DFT results

* AcLaTl2Te3Se (space group C2/m), +1% biaxial strain in the (001) plane, other dimensions held: PBEsol hole effective mass (harmonic mean over directions) 0.279 m_0, energy relative to the unstrained structure 1.536 meV/atom, avg. in-plane stress (+ = tension) 0.669 GPa
* Cs2Cu2Cd2Se3S (space group No. 8), +2.25% uniaxial strain along [100]: PBEsol (remark: doubtful) hole effective mass (harmonic mean over directions) 1.225 m_0
* C6H18Cr2N12 (space group No. 148), +1.6% uniaxial strain along [1-100], other dimensions held: rVV10 (remark: doubtful) hole effective mass (harmonic mean over directions) 6.693 m_0
* LiZrPtGa (space group No. 216): PBEsol hole effective mass (harmonic mean over directions) 0.681 m_0, Voigt–Reuss–Hill shear modulus 70.15 GPa, Hill Young's modulus EH 180.9 GPa, elastic stiffness c11 195.7 GPa, elastic stiffness c12 117.4 GPa
* Mo3SSe5 (space group No. 8), -0.75% biaxial strain in the (001) plane: r2SCAN+D3(BJ) hole effective mass (harmonic mean over directions) 0.851 m_0, energy relative to the unstrained structure 1.089 meV/atom, avg. in-plane stress (+ = tension) -1.003 GPa
* K2ZnCl2Br2 (space group I4/mmm): SCAN (remark: doubtful) hole effective mass (harmonic mean over directions) 1.740 m_0
* SnGe7Se4Te4 (space group Pm): r2SCAN+rVV10 hole effective mass (harmonic mean over directions) 0.388 m_0
* Li2ZnGeS4 (space group No. 39): r2SCAN (remark: doubtful) hole effective mass (harmonic mean over directions) 0.704 m_0
* Li4CuBr5 (space group No. 160), +2% uniaxial strain along [11-20]: r2SCAN hole effective mass (harmonic mean over directions) 1.361 m_0, energy relative to the unstrained structure 0.649 meV/atom, uniaxial stress σ (positive in tension) 0.458 GPa
* C2H4N2O2 (space group No. 14): r2SCAN+D3(BJ) hole effective mass (harmonic mean over directions) 2.644 m_0
* SiSn (space group No. 82), +1.6% biaxial strain in the (001) plane: PBEsol hole effective mass (harmonic mean over directions) 0.085 m_0, energy relative to the unstrained structure 4.258 meV/atom, avg. in-plane stress (+ = tension) 1.579 GPa
* carbon disulphide (space group No. 136), at 2 GPa: HISS (remark: doubtful) hole effective mass (harmonic mean over directions) 0.755 m_0